{"formula": "Cd(SH)Br", "sg": "#31", "xc": "r2SCAN+rVV10", "cell volume per atom [Å3/atom]": 20.9}
{"formula": "Tb2FeC4", "sg": "#72", "xc": "r2SCAN+rVV10", "cell volume per atom [Å3/atom]": 12.9}